First-principles data

transition-state theory on optB88-vdW//r2SCAN+rVV10 run on amorphous HfO2 with 6.7 OH per nm², reaction O-H* + Hf(NMe2)4 → O-Hf(NMe2)3* + HNMe2 (Hf(NMe2)4 = tetrakis(dimethylamido)hafnium) at a full inhibitor layer of pyrrole (bound by pyrrole + OH* → C4H4N* + H2O; 3.3 per nm²), 1.19 nm² cell, gas at 10 Pa (remark: not checked against measurements; an unconfirmed saddle; one patch of a glass that a learned potential made; with estimated vibrations) finished: log10 of the net rate per site in s⁻¹ at 150 °C, ignoring competing reactions = -5.0, log10 of the net rate per site in s⁻¹ at 250 °C, ignoring competing reactions = -5.5, log10 of the net rate per site in s⁻¹ at 350 °C, ignoring competing reactions = -5.8
transition-state theory on r2SCAN+rVV10 run on pristine TiN(100), reaction MoO2Cl2 → MoO2Cl2* (between the inhibitors) at a full inhibitor layer of acetylacetone (enol) (bound by Hacac → C5H7O2* + ½ H2; 3.4 per nm²), less one molecule per cell,, 1.78 nm² periodic slab, gas held at 10 Pa (remark: not checked against measurements; from a constrained structure, not a true saddle; the adsorbed precursor is ionized, so this holds only at about one per cell; the top may be a constrained point on the way into the layer; with estimated vibrations) finished: log10 of the net rate per site in s⁻¹ at 250 °C, ignoring competing reactions = 4.2, log10 of the net rate per site in s⁻¹ at 400 °C, ignoring competing reactions = 4.2, log10 of the net rate per site in s⁻¹ at 550 °C, ignoring competing reactions = 4.1
transition-state theory on HSE06-D3(BJ)//r2SCAN+rVV10 run on model native oxide of Cu: Cu2O(100), bridging OH coverage 5.6 per nm², reaction Ru(EtCp)2 → C14H17Ru* + H* (by C-H scission, and then H2O leaves to the gas; Ru(EtCp)2 = bis(ethylcyclopentadienyl)ruthenium) at a full inhibitor layer of ethanol (bound by EtOH + OH* → C2H5O* + H2O; 5.6 per nm²), less one molecule per cell,, 1.43 nm² periodic slab, gas held at 10 Pa (remark: not checked against measurements; from a constrained structure, not a true saddle; the highest top is that of the by-product's leaving; with estimated vibrations) finished: log10 of the net rate per site in s⁻¹ at 150 °C, ignoring competing reactions = -15.3, log10 of the net rate per site in s⁻¹ at 250 °C, ignoring competing reactions = -12.4, log10 of the net rate per site in s⁻¹ at 350 °C, ignoring competing reactions = -10.5
transition-state theory on HSE06-D3(BJ)//r2SCAN+rVV10 run on amorphous TiO2 with 4.1 OH per nm², reaction Hf(OtBu)4 → Hf(OtBu)3* + OtBu* (Hf(OtBu)4 = tetrakis(tert-butoxo)hafnium), 1.46 nm² cell, gas at 10 Pa (remark: r2SCAN+rVV10 missed its lab check on sticking probabilities; crowded by its periodic images; one patch of a glass that a learned potential made; the product can fall back, so it assumes a further step that takes 1 s; the product is barely a minimum) finished: log10 of the net rate per site in s⁻¹ at 150 °C, ignoring competing reactions = -2.7, log10 of the net rate per site in s⁻¹ at 250 °C, ignoring competing reactions = -2.0, log10 of the net rate per site in s⁻¹ at 350 °C, ignoring competing reactions = -1.5, log10 of the net rate per site in s⁻¹ at 450 °C, ignoring competing reactions = -1.6
transition-state theory on ωB97M-V//r2SCAN+rVV10 run on a-Al2O3 with a surface OH coverage of 7.2 per nm², reaction O-H* + Mo(NtBu)2(NMe2)2 → O-Mo(NtBu)2(NMe2)* + HNMe2 (Mo(NtBu)2(NMe2)2 = bis(tert-butylimido)bis(dimethylamido)molybdenum) at a full inhibitor layer of ethanol (bound by EtOH + OH* → C2H5O* + H2O; 5.4 per nm²), 1.11 nm² periodic slab, gas held at 10 Pa (remark: not checked against measurements; a surface atom is drawn up, over an unknown barrier; an unconfirmed saddle; crowded by its periodic images; one patch of a glass that a learned potential made; the separated products may be too high; the slab has a lower form; with estimated vibrations) finished: log10 of the net rate per site in s⁻¹ at 150 °C, ignoring competing reactions = -26.7, log10 of the net rate per site in s⁻¹ at 250 °C, ignoring competing reactions = -22.7, log10 of the net rate per site in s⁻¹ at 350 °C, ignoring competing reactions = -19.9
transition-state theory on optB88-vdW//r2SCAN+rVV10 run on amorphous SiO2 with 4.1 OH per nm², reaction O-[C5H13O2Si]* + RuCp2 → O-Ru(C5H5)* + [C5H13O2Si]C5H5 (RuCp2 = bis(cyclopentadienyl)ruthenium) at a full inhibitor layer of trimethoxy(propyl)silane (bound by Si(nPr)(OMe)3 + H* → SiC5H13O2* + CH4O; 2.8 per nm²), less one molecule per cell,, 1.45 nm² cell, gas at 10 Pa (remark: not checked against measurements; a higher saddle may lie on the way; from a constrained structure, not a true saddle; one patch of a glass that a learned potential made; the separated products may be too high; the slab has a lower form; with estimated vibrations) finished: log10 of the net rate per site in s⁻¹ at 150 °C, ignoring competing reactions = -34.7, log10 of the net rate per site in s⁻¹ at 250 °C, ignoring competing reactions = -28.2, log10 of the net rate per site in s⁻¹ at 350 °C, ignoring competing reactions = -23.8
transition-state theory on optB88-vdW//r2SCAN+rVV10 run on bare Mo(110), reaction MoCl5 → MoCl4* + Cl* at a full inhibitor layer of 1-octanethiol (bound by OctSH → C8H17S* + ½ H2; 5.9 per nm²), 1.54 nm² cell, gas at 10 Pa (remark: not checked against measurements; from a constrained structure, not a true saddle; the adsorbed precursor is ionized, so this holds only at about one per cell; the final products' energy is unknown; the top may be a constrained point on the way into the layer; with estimated vibrations) finished: log10 of the net rate per site in s⁻¹ at 250 °C, ignoring competing reactions = -27.8, log10 of the net rate per site in s⁻¹ at 400 °C, ignoring competing reactions = -21.8, log10 of the net rate per site in s⁻¹ at 550 °C, ignoring competing reactions = -18.0
transition-state theory on rev-vdW-DF2//r2SCAN+rVV10 run on clean (0001) facet of Ru, reaction [C3H7O]* + Hf(NMe2)4 → NMe2* + [C3H7O]Hf(NMe2)3 (Hf(NMe2)4 = tetrakis(dimethylamido)hafnium) at a full inhibitor layer of isopropanol (bound by iPrOH → C3H7O* + ½ H2; 3.8 per nm²), less one molecule per cell,, 1.57 nm² periodic slab, gas held at 10 Pa (remark: not checked against measurements; from a constrained structure, not a true saddle; the top may be a constrained point on the way into the layer; with estimated vibrations) finished: log10 of the net rate per site in s⁻¹ at 150 °C, ignoring competing reactions = -6.4, log10 of the net rate per site in s⁻¹ at 250 °C, ignoring competing reactions = -6.4, log10 of the net rate per site in s⁻¹ at 350 °C, ignoring competing reactions = -6.3
transition-state theory on rev-vdW-DF2//r2SCAN+rVV10 run on a-Si3N4 with an areal density of 4.3 per nm² for NH2 and 4.3 per nm² for NH, reaction [C2H3O2]* + Hf(OtBu)4 → OtBu* + [C2H3O2]Hf(OtBu)3 (Hf(OtBu)4 = tetrakis(tert-butoxo)hafnium) at a full inhibitor layer of acetic acid (bound by AcOH + NH2* → C2H3O2* + NH3; 4.3 per nm²), less one molecule per cell,, 1.16 nm² periodic slab, gas held at 10 Pa (remark: not checked against measurements; an unconfirmed saddle; crowded by its periodic images; its edge-sharing tetrahedra may be unusually reactive; one patch of a glass that a learned potential made; the slab has a lower form; with estimated vibrations) finished: log10 of the net rate per site in s⁻¹ at 150 °C, ignoring competing reactions = -35.2, log10 of the net rate per site in s⁻¹ at 250 °C, ignoring competing reactions = -29.9, log10 of the net rate per site in s⁻¹ at 350 °C, ignoring competing reactions = -26.4
transition-state theory on rev-vdW-DF2//r2SCAN+rVV10 run on Si(100)-(2×1), with one H on each dimer atom, carrying the product of Si-H* + RuCpEt(CO)2 → Si-RuEt(CO)2* + CpH, reaction RuEt(CO)2* + H2 → RuH(CO)2* + C2H6 (with further changes of bonds), 1.18 nm² periodic slab, gas held at 10 Pa (remark: not checked against measurements; a lower path may exist; includes a rearrangement of the surface; other bonds change too) finished: log10 of the net rate per site in s⁻¹ at 150 °C, ignoring competing reactions = 1.9, log10 of the net rate per site in s⁻¹ at 250 °C, ignoring competing reactions = 2.1, log10 of the net rate per site in s⁻¹ at 350 °C, ignoring competing reactions = 2.1, log10 of the net rate per site in s⁻¹ at 450 °C, ignoring competing reactions = 2.2
transition-state theory on optB88-vdW//r2SCAN+rVV10 run on clean (111) facet of Cu, reaction HfCl4 → HfCl3* + Cl* at a full inhibitor layer of 2,2,6,6-tetramethyl-3,5-heptanedione (enol) (bound by Hthd → C11H19O2* + ½ H2; 1.3 per nm²), 1.48 nm² periodic slab, gas held at 10 Pa (remark: not checked against measurements; an unconfirmed saddle; includes a rearrangement of the surface; the inhibitors move aside, over an unknown barrier; with estimated vibrations) finished: log10 of the net rate per site in s⁻¹ at 150 °C, ignoring competing reactions = 4.2, log10 of the net rate per site in s⁻¹ at 250 °C, ignoring competing reactions = 4.1, log10 of the net rate per site in s⁻¹ at 350 °C, ignoring competing reactions = 4.1
transition-state theory on r2SCAN+rVV10 run on hydroxylated monoclinic ZrO2(-111), with 4.5 bridging OH per nm², reaction O-H* + MoO2Cl2 → O-MoO2Cl* + HCl at a full inhibitor layer of trimethoxy(propyl)silane (bound by Si(nPr)(OMe)3 + H* → SiC5H13O2* + CH4O; 2.3 per nm²), less one molecule per cell,, 1.33 nm² cell, gas at 10 Pa (remark: not checked against measurements; an unconfirmed saddle; with estimated vibrations) finished: log10 of the net rate per site in s⁻¹ at 250 °C, ignoring competing reactions = 4.2, log10 of the net rate per site in s⁻¹ at 400 °C, ignoring competing reactions = 4.2, log10 of the net rate per site in s⁻¹ at 550 °C, ignoring competing reactions = 4.1
transition-state theory on r2SCAN+rVV10 run on clean (110) facet of W, reaction [C2H6N]* + AlMe3 → Me* + [C2H6N]AlMe2 (AlMe3 = trimethylaluminium) at a full inhibitor layer of bis(dimethylamino)dimethylsilane (bound by SiMe2(NMe2)2 → SiC4H12N* + C2H6N*; 1.3 per nm²), 1.48 nm² periodic slab, gas held at 10 Pa (remark: not checked against measurements; from a constrained structure, not a true saddle; with estimated vibrations) finished: log10 of the net rate per site in s⁻¹ at 150 °C, ignoring competing reactions = 4.4, log10 of the net rate per site in s⁻¹ at 250 °C, ignoring competing reactions = 4.4, log10 of the net rate per site in s⁻¹ at 350 °C, ignoring competing reactions = 4.3
transition-state theory on optB88-vdW//r2SCAN+rVV10 run on amorphous Ta2O5 with 4.7 OH per nm², reaction [C2H3O2]* + MoO2Cl2 → Cl* + [C2H3O2]MoO2Cl* at a full inhibitor layer of acetic acid (bound by AcOH + OH* → C2H3O2* + H2O; 3.9 per nm²), less one molecule per cell,, 1.27 nm² cell, gas at 10 Pa (remark: not checked against measurements; in the adsorbed product the ligand only bridges to the surface; one patch of a glass that a learned potential made; the product can fall back, so it assumes a further step that takes 1 s; the slab has a lower form; with estimated vibrations) finished: log10 of the net rate per site in s⁻¹ at 250 °C, ignoring competing reactions = -5.0, log10 of the net rate per site in s⁻¹ at 400 °C, ignoring competing reactions = -5.4, log10 of the net rate per site in s⁻¹ at 550 °C, ignoring competing reactions = -6.9
transition-state theory on optB88-vdW//r2SCAN+rVV10 run on bare Pt(111), reaction HfCl4 → HfCl3* + Cl* at a full inhibitor layer of aniline (bound by aniline → aniline*; 1.8 per nm²), 1.67 nm² cell, gas at 10 Pa (remark: not checked against measurements; from a constrained structure, not a true saddle; the product can fall back, so it assumes a further step that takes 1 s; the top may be a constrained point on the way into the layer; with estimated vibrations) finished: log10 of the net rate per site in s⁻¹ at 150 °C, ignoring competing reactions = 4.1, log10 of the net rate per site in s⁻¹ at 250 °C, ignoring competing reactions = 3.8, log10 of the net rate per site in s⁻¹ at 350 °C, ignoring competing reactions = 1.5
transition-state theory on r2SCAN+rVV10 run on bare (001) face of TiSi2 in the C54 structure (Strukturbericht notation), reaction EtOH → OEt* + H* (by O-H scission; EtOH = ethanol), 1.57 nm² periodic slab, gas held at 10 Pa (remark: this method missed its lab check on sticking probabilities; assumes that the H is carried off; other bonds change too; the slab has a lower form) finished: log10 of the net rate per site in s⁻¹ at 150 °C, ignoring competing reactions = 4.6, log10 of the net rate per site in s⁻¹ at 250 °C, ignoring competing reactions = 4.5, log10 of the net rate per site in s⁻¹ at 350 °C, ignoring competing reactions = 4.5, log10 of the net rate per site in s⁻¹ at 450 °C, ignoring competing reactions = 4.5
transition-state theory on r2SCAN+rVV10 run on bare WC(0001), ending in W, reaction Ru(EtCp)2 → C14H17Ru* + H* (by C-H scission; Ru(EtCp)2 = bis(ethylcyclopentadienyl)ruthenium) at a full inhibitor layer of aniline (bound by aniline → C6H6N* + ½ H2; 3.4 per nm²), 0.88 nm² periodic slab, gas held at 10 Pa (remark: not checked against measurements; an unconfirmed saddle; assumes that the H is carried off; crowded by its periodic images; other bonds change too; with estimated vibrations) finished: log10 of the net rate per site in s⁻¹ at 150 °C, ignoring competing reactions = -4.0, log10 of the net rate per site in s⁻¹ at 250 °C, ignoring competing reactions = -3.4, log10 of the net rate per site in s⁻¹ at 350 °C, ignoring competing reactions = -3.0
transition-state theory on rev-vdW-DF2//r2SCAN+rVV10 run on clean (0001) facet of Co, reaction SiMe2(NMe2)2 → SiMe2(NMe2)* + NMe2* (SiMe2(NMe2)2 = bis(dimethylamino)dimethylsilane), 0.84 nm² periodic slab, gas held at 10 Pa (remark: this method missed its lab check on sticking probabilities; crowded by its periodic images; the product can fall back, so it assumes a further step that takes 1 s; with estimated vibrations) finished: log10 of the net rate per site in s⁻¹ at 150 °C, ignoring competing reactions = -2.6, log10 of the net rate per site in s⁻¹ at 250 °C, ignoring competing reactions = -5.3, log10 of the net rate per site in s⁻¹ at 350 °C, ignoring competing reactions = -7.2, log10 of the net rate per site in s⁻¹ at 450 °C, ignoring competing reactions = -8.5